an isolated pair of neutral C and Zr atoms (lowest electronic state found, head-on collision, by centre-of-mass energy) was studied in scalar-relativistic r²SCAN (remark: not checked against measurements), where its distance of closest approach (at 1000 eV) equals 0.3971 Å and its distance of closest approach (at 3000 eV) equals 0.2515 Å. the isolated neutral Cl–Cl diatomic system (head-on approach along the lowest potential curve found, at the stated c.m. energy) was studied in scalar-relativistic Hartree-Fock (remark: not checked against measurements), where its distance of closest approach (at 1 eV) equals 1.667 Å, its distance of closest approach (at 3 eV) equals 1.573 Å, its distance of closest approach (at 10 eV) equals 1.403 Å, its distance of closest approach (at 30 eV) equals 1.203 Å, its distance of closest approach (at 100 eV) equals 0.954 Å and its distance of closest approach (at 300 eV) equals 0.686 Å. an isolated pair of neutral Ar and Tl atoms (lowest electronic state found, head-on collision, by centre-of-mass energy) was studied in scalar-relativistic LDA (remark: not checked against measurements; lacks spin-orbit coupling, which matters here), where its distance of closest approach (at 1 eV) equals 2.332 Å, its distance of closest approach (at 3 eV) equals 2.069 Å, its distance of closest approach (at 10 eV) equals 1.748 Å, its distance of closest approach (at 30 eV) equals 1.449 Å and its distance of closest approach (at 100 eV) equals 1.131 Å. Within scalar-relativistic r²SCAN, the isolated neutral Br–Xe diatomic system (head-on approach along the lowest potential curve found, at the stated c.m. energy) (remark: not checked against measurements) is found to have a distance of closest approach (at 1 eV) of 2.447 Å, a distance of closest approach (at 3 eV) of 2.205 Å, a distance of closest approach (at 10 eV) of 1.888 Å, a distance of closest approach (at 30 eV) of 1.573 Å, a distance of closest approach (at 100 eV) of 1.237 Å and a distance of closest approach (at 300 eV) of 0.946 Å.